According to HSE12, hexagonal LaB4C4 in P-6m2 (remark: doubtful: it includes the strain energy of another functional's geometry) has an energy of mixing from LaC8 and LaB8 in the P6/mmm structure of -407.3 meV/atom.